compound  symmetry  case  theory  remark  result
AgAuSn4  Fd-3m, no. 227  -  r2SCAN meta-GGA  -  formation energy 0.05 eV per atom
AsO8VY2  I-4, no. 82  -  SCAN  -  volume 11.7 Å³ per atom
NiRu2Si2Sn  P4/mmm, no. 123  -  r2SCAN meta-GGA  -  bulk modulus 200 GPa
CsI6RbSn  P42/mmc, no. 131  -  vdW-DF2  -  energy relative to the F-43m order -0.482 meV/atom
O9P2Ti2  P21/c, no. 14  -1.6% [010] uniaxial strain  r2SCAN meta-GGA  doubtful  mean electron effective mass 5.63 electron masses
C4H8N2S2  C2/c  at 2 GPa  PBEsol+D3(BJ)  -  mean electron effective mass 1.25 electron masses
OSr2Te  P4/nmm, no. 129  -  PBEsol+D3  -  calculated band gap 1.86 eV
Cd2STe3Zn2  R3m, no. 160  lattice fixed to that of Mg2Zn2STe3  PET-OMat-S (machine-learned potential)  -  elastic constant C44 15.50 GPa; Poisson's ratio (Hill average) 0.348; longitudinal speed of sound in a polycrystal 3.541 km/s; transverse speed of sound in a polycrystal 1.709 km/s; elastic Debye temperature 185.2 K